Computed values

Formula & Space group & Functional & Compression modulus [GPa] \\
\hline
MgNiIr & Cmcm & GGA-PBEsol & 176 \\
ZnBe₃Se₄ & Cm & r²SCAN+rVV10 & 77 \\
Cs₂Co₃Ga₁₃ & Pmma & r²SCAN+rVV10 & 56 \\
MnSn₅O₁₂ & Pmmm & r²SCAN+rVV10 & 216 \\
Na₂TaW₅N₈ & Pmmn & r²SCAN & 251 \\
CsZr₃InBi₄ & P6/mmm & r²SCAN+rVV10 & 28 \\
CrTi3N4 & Pm-3m & r²SCAN & 284 \\
Mg2BeTe3 & Cmc21 & r²SCAN+rVV10 & 45 \\